Ru3B (P-3m1, trigonal), (0001) slab, sites: 2; the study of adsorption in the RPA (on RPBE's orbitals and structures); energy of CO on one atom less that at its best other site, in the RPA -0.56 eV
RaPo (Fm-3m); HSE06 hybrid DFT; calculated band gap 2.2 eV
MgNi7Ge4O16 (R-3m, rhombohedral); HSE06 hybrid DFT; volume 10 Å³/atom
Li6YSb3 (R-3m, rhombohedral), elements: metals; r2SCAN meta-GGA; energy of the cheapest swap of two unlike atoms 1.24 eV
MgPtSn (F-43m), (331) surface; r2SCAN meta-GGA; surface energy 1.1 J/m2
HfSi2P4 (R3m, rhombohedral), elements: metals; r2SCAN meta-GGA; energy of the cheapest swap of two unlike atoms 2.31 eV
Zn2Be4SeS5 (Cm, monoclinic); r²SCAN+rVV10; formation energy -1.1 eV/atom
CsLiHfTe3 (Cmcm, orthorhombic), (011) slab, slab: large; the study of adsorption in HSE06+D4 (starting from r²SCAN+rVV10's structures); adsorption energy of CO by HSE06+D4 -0.88 eV